Calculated properties

Q: What does DFT (LDA) give for GaN (wurtzite), Hf content 18.8% of cation sites, compensating cation vacancies 6.25% of cation sites (cell and ions relaxed to zero stress, one Ga₃₆Hf₉N₄₈ SQS cell, single ferroelectric domain) (remark: not checked against measurements; functionals disagree widely)?
A: The e33 is 1.43 C m⁻².

Q: What does DFT (r2SCAN) give for an O atom (bonded to 1 In and 2 Ga; 4.00 Å from the defect) at an O vacancy holding one H (charge -1; as H on metal; the missing O was bonded to 4 Ga; nearest metals Ga at 1.7 Å, Ga at 2.0 Å, Ga at 2.2 Å, Ga at 2.2 Å and Ga at 3.3 Å) in amorphous indium-gallium oxide (1:2 In:Ga) (remark: not checked against measurements; a learned potential made the glass; it may ionize in a larger cell; metals trap two of the electrons, and in HSE06 such forms are almost never as stable as charge +1; without the cell's charged background, about 0.2 eV higher per unit of positive charge; with the core hole its sign may differ)?
A: The O 1s binding energy shift in the initial-state approximation, relative to the O mean in the pristine film is -0.22 eV and the O 1s binding energy shift in the initial-state approximation, relative to the same atom without the defect is -0.02 eV.

Q: What does PBE0-D3(BJ)//ωB97X-D3(BJ) give for the gas-phase ion-pair formation e⁻ + GaMe3(PH3) → GaMe2(PH3)⁺ + CH3⁻ + e⁻ (remark: not checked against measurements)?
A: The Eth (thermochemical, 0 K) is 8.39 eV.

Q: What does r2SCAN + harmonic transition-state theory give for Si dangling-bond defect of the Si_2O≡Si type near the interface of Al₂O₃ on Si(001) (0.6 Å into the Si from interface 2, the lower (001) face of Si against Al2O3, total charge 0, reaction: Si-H → bare Si + H in a nearby bond) (remark: one path at one site in one model; only H's modes are counted; no tunnelling; the same calculation in HSE06 missed its lab check)?
A: The H/D KIE for the forward step at 125 °C is 1.9, the H/D KIE for the forward step at 400 °C is 1.6, the deuterium kinetic isotope effect (kH/kD) for the backward reaction at 125 °C is 1.7 and the deuterium kinetic isotope effect (kH/kD) for the backward reaction at 400 °C is 1.5.

Task: estimate the LAK + Boltzmann transport with a constant mean free path result for Hg2 Sr1 (No. 191) (structure optimized with r2SCAN) (remark: the same calculation in r2SCAN missed its lab check; the lattice has imaginary phonons at 295 K in one or more functionals; a component's sign depends on the scattering that is assumed).
Answer: ordinary low-field Hall coefficient RH for B ∥ a at 295 K (negative for electrons) -0.369 ×10⁻¹⁰ m³/C, 295 K low-field ordinary Hall coefficient (B along c, electrons negative, holes positive) 7.47 ×10⁻¹⁰ m³/C and orientationally averaged weak-field ordinary Hall coefficient at 295 K 2.24 ×10⁻¹⁰ m³/C

Q: What does ωB97M-V//ωB97X-D3(BJ) give for gaseous SH(OMe) (name: hydrido(methoxo)sulfur) (remark: not checked against measurements; spin-contaminated)?
A: The anion VDE is 2.30 eV.

Q: What does PBEsol on HSE06 geometries give for the Ni interstitial in monoclinic HfO₂ (No. 14) (-1 charge state, S = 1/2, symmetry close to C1) (remark: this charge is never the stable one)?
A: The N↑ − N↓ summed over all Hf atoms is 0.30 electrons, the N↑ − N↓ summed over all Ni atoms is 0.43 electrons and the N↑ − N↓ summed over all O atoms is 0.27 electrons.

Task: estimate the CCSD(T)//ωB97X-D3(BJ) result for neutral THF loss from gaseous SnH₂(thf) upon electron attachment to give SnH₂⁻ (thf: tetrahydrofuran) (remark: not checked against measurements).
Answer: Eth (thermochemical, 0 K) -0.43 eV

Q: What does r2SCAN ΔSCF on r2SCAN+rVV10 geometries give for a C atom (bonded to 3 H and C) of intact adsorbed Pt(MeCp)Me3 on bare RuAl(110) (coverage 1.00 per nm²) (remark: not checked against measurements; partly dissociated, with a bond stretched by over 18%; at best metastable, as a reacted form is lower)?
A: The core-level C 1s binding-energy shift (relative to C bonded to 3 H and C in gaseous Pt(MeCp)Me3, after adding the adsorbate-free surface's work function) is -1.35 eV, the initial-state part of the C 1s shift (relative to C bonded to 3 H and C in gaseous Pt(MeCp)Me3, after adding the adsorbate-free surface's work function) is 1.21 eV and the final-state (screening) part of the C 1s shift (relative to C bonded to 3 H and C in gaseous Pt(MeCp)Me3, after adding the adsorbate-free surface's work function) is -2.56 eV.

Q: What does DFT (r2SCAN) give for Se on Si's site next to interstitial O in diamond cubic Si (Fd-3m) (net spin 1 μB at charge +1 and 0 μB at charge 0) (remark: such energies were too low in their lab check)?
A: The photon energy of vertical emission on electron capture at charge +1, if radiative is 0.13 eV, the vertical optical ionization energy, electron to the conduction band, initial charge state 0 is 0.16 eV, the vertical emission energy for radiative hole capture at charge state 0 is 0.61 eV and the vertical absorption energy for exciting a valence band electron to the defect at charge +1 is 0.64 eV.

Q: What does r2SCAN+rVV10 give for an m-ZrO₂ (110) slab in vacuum (P21/c, 8 cation layers) (adsorbate: O as peroxide, atoms added per face per cell: 3, cell area: 39 Å²) (remark: not checked against measurements)?
A: The interlayer relaxation between cation layers 1 and 2 relative to the bulk (numbered from the surface, averaged over both faces) is -8.2 %, the interlayer relaxation between cation layers 2 and 3 relative to the bulk (numbered from the surface, averaged over both faces) is 2.7 %, the interlayer relaxation between cation layers 3 and 4 relative to the bulk (numbered from the surface, averaged over both faces) is -0.7 % and the interlayer relaxation between cation layers 4 and 5 relative to the bulk (numbered from the surface, averaged over both faces) is 0.5 %.

Task: estimate the transition-state theory on r2SCAN+rVV10 result for the reaction [C2H3O2]* + Mo(C6H6)2 → [C2H3O2]Mo(C6H6)* + C6H6 at a full inhibitor layer of acetic acid (bound by AcOH + NH2* → C2H3O2* + NH3; 4.3 per nm²) on NH₂/NH-terminated amorphous Si₃N₄ (4.3 NH₂/nm², 4.3 NH/nm²) (1.16 nm² slab cell, gas phase at 10 Pa) (remark: not checked against measurements; a structure isn't fully relaxed; from a constrained structure, not a true saddle; its edge-sharing tetrahedra may be unusually reactive; one patch of a glass that a learned potential made; the product can fall back, so it assumes a further step that takes 1 s; the slab has a lower form; the true top may be higher; with estimated vibrations).
Answer: log10 of the site-normalized net reaction rate in s⁻¹ at 150 °C, with competing channels neglected -12.1, log10 of the site-normalized net reaction rate in s⁻¹ at 250 °C, with competing channels neglected -10.3 and log10 of the site-normalized net reaction rate in s⁻¹ at 350 °C, with competing channels neglected -8.2

Task: estimate the LAK with a full core hole on r2SCAN geometries result for an O atom (neighbours Ga at 1.86 Å (which has 5 O), In at 2.07 Å (5 O), In at 2.17 Å (6 O)) in amorphous indium-gallium oxide (3:1 In:Ga) (sample 4, generated by quenching, no defect introduced, smeared by 1 eV, energy axis anchored to the peak position measured for ZnO) (remark: not checked against measurements; a learned potential made the glass).
Answer: X-ray absorption cross-section σ at O K-edge peak 1 of 4 0.86 Mb, O K-edge absorption cross section at the 2nd of 4 peaks 0.91 Mb, σ_peak (O K-edge XAS, peak 3 of 4) 0.68 Mb and cross section at the 4th of 4 maxima in the O K-edge XANES 0.56 Mb

Task: estimate the DFT (r2SCAN) result for an In atom (neighbours O at 2.09, 2.10, 2.11, 2.24, 2.30 and 2.31 Å; nearest metal Zn at 2.98 Å; 4.73 Å from the defect) at an O vacancy (charge +1; the missing O was bonded to 4 Zn; nearest metals Zn at 1.8 Å, Zn at 2.1 Å, Zn at 2.7 Å, Zn at 2.8 Å and Ga at 3.5 Å) in amorphous phase of In-Ga-Zn-O with 1:3:6 cation stoichiometry (remark: not checked against measurements; a learned potential made the glass; this method's Ga and In couplings were 30 to 70% too small in two measured radicals; the isotropic part lacks core polarization; this form is never the stable one in HSE06).
Answer: A_iso(¹¹⁵In) 48.5 MHz, smallest-magnitude principal value of the ¹¹⁵In hyperfine tensor 47.9 MHz, A_mid(¹¹⁵In) (hyperfine principal value of intermediate magnitude) 48.0 MHz and ¹¹⁵In hyperfine coupling tensor principal component (largest in magnitude) 49.7 MHz

Task: estimate the transition-state theory on rev-vdW-DF2//r2SCAN+rVV10 result for the reaction O-H* + Ru(EtCp)2 → O-Ru(EtCp)* + EtCpH (Ru(EtCp)2 = bis(ethylcyclopentadienyl)ruthenium) at a full inhibitor layer of acetic acid (bound by AcOH + OH* → C2H3O2* + H2O; 4.1 per nm²), less one molecule per cell, on amorphous TiO₂ surface bearing 4.1 OH groups per nm² (1.46 nm² slab cell, gas phase at 10 Pa) (remark: not checked against measurements; one patch of a glass that a learned potential made; the separated products may be too high; with estimated vibrations).
Answer: kB T² d ln k_des/dT for the gaseous product at 250 °C 1.83 eV and log10 k_des (k_des in s⁻¹) for the gaseous product at 250 °C 0.7

Task: estimate the PBEsol + Landauer transport result for the Σ27 (552)[1-10] symmetric tilt grain boundary in bcc Mo (remark: the same calculation in r2SCAN missed its lab check).
Answer: resistance-area product 0.686 fΩ m², mean electron reflection probability 45.8 % and Landauer conductance divided by cross-sectional area 0.6671 ×10¹⁵ S/m²

Q: What does DFT (LDA) give for zincblende GaN with 25% Y cation substitution (fully relaxed, single Ga₃₆Y₁₂N₄₈ SQS) (remark: not checked against measurements)?
A: The ΔE relative to wurtzite is 72.8 meV per formula unit.

Task: estimate the ωB97M-V//ωB97X-D3(BJ) result for gaseous Co(MeCp)2 (name: bis(methylcyclopentadienyl)cobalt).
Answer: Co 3d AO contribution to the excess-electron MO (optimized anion) 89 %, C 2p AO contribution to the excess-electron MO (optimized anion) 9 % and RMS radius of the excess-electron orbital in the relaxed anion 1.1 Å

Task: estimate the HSE06 on r2SCAN+rVV10 geometries result for HfO₂:(Y,Nb) in the polar Pca2₁ phase, on 12.5% and 12.5% of cation sites respectively (zero stress, single Hf₂₄Y₄Nb₄O₆₄ SQS cell, homogeneous polarization switching with polar and spacer layers interchanged) (remark: not checked against measurements; may be too low, as this method's own top may lie elsewhere; another path to the same state is lower).
Answer: ferroelectric switching barrier 24.6 meV per formula unit

Task: estimate the ωB97M-V//ωB97X-D3(BJ) result for the gas-phase ion-pair formation e⁻ + AlMe2Et → AlMe2⁺ + C2H5⁻ + e⁻ (remark: not checked against measurements).
Answer: Eth (thermochemical, 0 K) 9.60 eV

Task: estimate the r2SCAN ΔSCF on r2SCAN+rVV10 geometries result for a surface O atom (bonded to Zn and Ga, and to C of the adsorbate; 0.4 Å below the adsorbate-free surface's top heavy atom) beside intact adsorbed CF2 on amorphous InGaZnO₄ bearing 6.9 OH groups per square nanometer (areal coverage of 0.86 per square nanometer) (remark: its lab check passed, but had no case like this; one small patch, and a learned potential made the glass; the surface is metastable, as it has a lower form; a bond of the surface opens).
Answer: oxygen 1s ionisation energy referred to the adsorbate-free surface's vacuum level after calibration against a single measured line 536.71 eV, ΔEB(O 1s) relative to the substrate line 2.16 eV, O 1s initial-state shift vs. the substrate line 1.13 eV and core-hole screening contribution to the O 1s BE shift relative to the substrate signal 1.03 eV

Task: estimate the HSE06 on r2SCAN geometries result for an O atom (bonded to 3 In and 1 Zn at 1.95 to 2.56 Å) in amorphous indium-zinc oxide (5:1 In:Zn) (melt-quench model no. 1, without defects) (remark: such values missed their lab check; a learned potential made the glass).
Answer: electric quadrupole coupling constant C_Q of the O-17 nucleus 2.55 MHz

Task: estimate the ωB97M-V//ωB97X-D3(BJ) result for the reactant complex of the gas-phase oxidative addition Rh(C2H4)Cp + CH3OH → RhH(C2H4)(CH3O)Cp (multiplicity: singlet) (remark: not checked against measurements).
Answer: ΔH(298 K) relative to separated reactants -70.6 kJ mol⁻¹

Q: What does r2SCAN+rVV10 give for TMGa/Pd(111) (clean surface) (coverage 0.95 per nm², reacted: split into GaCH3 (on Pd) and 2 × CH3 (on Pd), 2 Ga-C bonds opened)?
A: The q_Bader(adsorbate), summed over its original atoms is 0.46 e and the ΔWF on adsorption is -0.73 eV.

Task: estimate the hybrid DFT (HSE06) result for As on Si's site next to interstitial H in alpha-quartz SiO2 (P3221) (charge +1, spin 1/2, about C1 symmetry, nucleus: Si with 4 O at 1.60 to 1.65 Å, 3.19 Å from the atom with the most spin) (remark: this charge is never the stable one; the isotropic part lacks core polarization).
Answer: Si-29 contact hyperfine constant -15.4 MHz and anisotropic ²⁹Si hyperfine constant b (A∥ = a + 2b) -1.50 MHz

Task: estimate the r2SCAN+rVV10//rev-vdW-DF2 result for BOC(CH₃)(CHC(CH₃)(O)) on Ru(10-11) (remark: the same calculation in rev-vdW-DF2 missed its lab check).
Answer: formation energy relative to BH₃(g), H₂O(g), CH₄(g) and H₂(g) 1.11 eV

Task: estimate the DFT-PBEsol result for Co-site vanadium in FeSi-type CoSi (remark: not checked against measurements).
Answer: P_min, lowest principal value of the elastic dipole tensor Pij (P > 0 for expansion) 8.5 eV, median of the three elastic dipole tensor eigenvalues (positive when the crystal tends to expand) 8.5 eV and elastic dipole tensor, max. principal value (> 0 for expansion) 10.9 eV

Task: estimate the ωB97X-D3(BJ) result for gaseous MoCpH⁻ (sextet, anion of: (cyclopentadienyl)hydridomolybdenum).
Answer: zero-point vibrational energy 2.359 eV

Task: estimate the r2SCAN+rVV10 result for t-ZrO₂:Mg (P42/nmc) with 3.12% Mg on the cation sublattice and 1.56% charge-compensating V_O on the O sublattice (fully relaxed, single Zr₃₁MgO₆₃ SQS) (remark: this method missed its lab check).
Answer: average clamped static dielectric constant 47.2, smallest principal component of the clamped static dielectric tensor 19.2, intermediate principal clamped static permittivity ε^S 59.9 and maximum principal static dielectric constant, strain-clamped 62.6

Task: estimate the ωB97M-V//ωB97X-D3(BJ) result for the gas-phase fragmentation of precursor ion Ru(CO)₅⁺ to product ion Ru(CO)₄⁺ and neutral CO (remark: not checked against measurements; far from the other functionals).
Answer: reaction energy for dissociation at 0 K 1.03 eV

Task: estimate the DFT (r2SCAN) result for B on Si's site next to interstitial H in 3C-SiC (F-43m) (in its lowest form at each charge) (remark: not checked against measurements).
Answer: relaxation volume of the defect with charge 0 -1.4 Å3, formation energy sensitivity to equibiaxial tensile strain in the (001) plane for the defect with charge 0, ∂E_form/∂ε 26 meV/%, lowest slope of formation energy vs. tensile strain among defect orientations, uniaxial stress along [110], charge 0 -44 meV/% and rate of change of the formation energy with uniaxial-stress tensile strain along [110], q = 0, highest value over orientations 72 meV/%

Q: What does r2SCAN+SOC + Boltzmann transport with a constant relaxation time give for P1 Pt5 Tl1 (No. 123) (structure optimized with r2SCAN) (remark: the same calculation in r2SCAN missed its lab check on Hall coefficients for a constant mean free path; a component's sign depends on the scattering that is assumed)?
A: The ordinary low-field Hall coefficient RH for B ∥ a at 295 K (negative for electrons) is 5.77 ×10⁻¹⁰ m³/C, the 295 K low-field ordinary Hall coefficient (B along c, electrons negative, holes positive) is 4.54 ×10⁻¹⁰ m³/C and the orientationally averaged weak-field ordinary Hall coefficient at 295 K is 5.36 ×10⁻¹⁰ m³/C.